Simulation summary

crystal	symmetry	functional	result
K2NaNpBr6	P21/c	r2SCAN+rVV10	E_form -1.9 eV per atom
Ba2Pt4Zn5	Fmmm	r²SCAN	imaginary dielectric function ε_2 (interband only) at 3 eV 8.9; imaginary dielectric function ε_2 (interband only) at 5 eV 4.9
YPt₂Sn	P6₃/mmc	r²SCAN	⟨V_Bader⟩(Y) 14.4 Å^3; ⟨V_Bader⟩(Pt) 23.5 Å^3; ⟨V_Bader⟩(Sn) 19.2 Å^3
K₈OI₃Br₃	R3̄m	r2SCAN+rVV10	number of 3p electrons per potassium atom in filled states 6.0; barycentre of the filled part of the K 3p band referenced to the valence band edge E_v -13.73 eV; number of 2p electrons per oxygen atom in filled states 5.4; barycentre of the filled part of the O 2p band referenced to the valence band edge E_v -0.03 eV; number of 5p electrons per iodine atom in filled states 5.7; barycentre of the filled part of the I 5p band referenced to the valence band edge E_v -2.35 eV
K2CaMnI6	R-3	r2SCAN+U+rVV10 shifted to the HSE06 gap	direct optical absorption onset E_onset at 1 μm⁻¹ 4.32 eV; calculated optical absorption onset relative to E_g 0.05 eV; direct optical absorption onset E_onset at 10 μm⁻¹ 4.53 eV; 589 nm absorption coefficient due to k-conserving transitions 0.00 per μm; limiting efficiency of a 0.5-micrometre-thick solar cell based on the direct absorption spectrum 0.0 %
KCoCl₃	P6₃/mmc	r2SCAN+U	average electron effective mass 40.00 mₑ
KYSiSe4	P21	r2SCAN+rVV10 shifted to the HSE06 gap	direct optical absorption onset E_onset at 1 μm⁻¹ 3.36 eV; calculated optical absorption onset relative to E_g 0.25 eV; direct optical absorption onset E_onset at 10 μm⁻¹ 3.85 eV; 589 nm absorption coefficient due to k-conserving transitions 0.00 per μm; limiting efficiency of a 0.5-micrometre-thick solar cell based on the direct absorption spectrum 1.8 %
Tl₂PtTe₃O₁₂	R3̄m	r²SCAN	mean atomic volume 14 Å³ per atom